DFT (r2SCAN) predicts that a (100)-oriented surface of hafnium vanadium oxide (HfVO4) in C2/m (12.1 Å film) has a net magnetic moment μ of 0.2 Bohr magnetons per atom.
MACE-MPA-0 (machine-learned potential) gives SrCaCo4Ga3B in C2 a bulk modulus B of 75 GPa.
DFT (r2SCAN) predicts that intermetallic AgCuNiSn(010) in Ama2 (8.9 Å film) has an electron work function of 4.4 eV.
DFT-PBEsol gives intermetallic Ag3Cu5 in P4mm an electronic DOS in a window of about ±0.4 eV centered on the Fermi energy of 0.288 states/eV per atom.
HSE12 predicts that Cs4RbCuSb2 in R-3m has a calculated energy band gap of 1.5 eV.
HSEsol gives substitutional sodium on the calcium site in intermetallic Ca2Pt3CuGa4 in P-4m2 (1 in 8) an electronic DOS in a window of about ±0.4 eV centered on the Fermi energy of 0.353 states/eV per atom.
r2SCAN+rVV10 gives substitutional arsenic on the silver site in AgNCO in P21/m (1 in 8) a substitution energy E_sub of 1.9 eV.
MS-PBEl gives intermetallic SrCaAuAl in Amm2 an electronic DOS in a window of about ±0.2 eV centered on the Fermi energy of 0.803 states/eV per atom and a mean carrier speed at the Fermi energy of 4.447 10⁵ m/s.